Computed values

diamond cubic Si [Fd-3m], interstitial Mo, charge +1, spin 1/2, about C3v symmetry, nucleus: Si with 4 Si at 2.35 to 2.46 Å and 1 Mo at 2.72 Å, 2.72 Å from the atom with the most spin, mean of 3 alike by PBEsol on HSE06 geometries (remark: sensitive to the k-mesh; the isotropic part lacks core polarization) => isotropic ²⁹Si hyperfine coupling a -3.98 MHz, axial ²⁹Si hyperfine coupling b (A∥ = a + 2b) -4.98 MHz
4H-silicon carbide [P6<sub>3</sub>mc], interstitial Co atom (Co<sub>i</sub>), 4H polytype, charge +1, spin 1, about C3v symmetry, nucleus: Si with 4 C at 1.81 to 1.98 Å and 1 Co at 2.12 Å, 2.12 Å from the atom with the most spin, mean of 3 alike by DD-PBE0 on HSE06 geometries (remark: the isotropic part lacks core polarization) => isotropic ²⁹Si hyperfine coupling a 4.56 MHz, axial ²⁹Si hyperfine coupling b (A∥ = a + 2b) 0.82 MHz
beta-silicon nitride, C–vacancy defect pair (C<sub>Si</sub>–v<sub>N</sub>), charge 0, spin 1/2, on the N site with 3 Si at a mean 1.73 Å, about Cs symmetry, nucleus: Si with 4 N at 1.72 to 1.78 Å, 2.83 Å from the atom with the most spin, mean of 2 alike by DFT-HSE06 (remark: the isotropic part lacks core polarization) => isotropic ²⁹Si hyperfine coupling a -21.8 MHz, axial ²⁹Si hyperfine coupling b (A∥ = a + 2b) -1.64 MHz
α-quartz silica, vacancy–H defect pair (v<sub>Si</sub>–H<sub>i</sub>), charge 0, spin 1/2, about C1 symmetry, nucleus: Si with 4 O at 1.59 to 1.71 Å, 2.46 Å from the atom with the most spin by DD-PBE0 on HSE06 geometries (remark: the isotropic part lacks core polarization) => isotropic ²⁹Si hyperfine coupling a 9.60 MHz, axial ²⁹Si hyperfine coupling b (A∥ = a + 2b) 0.58 MHz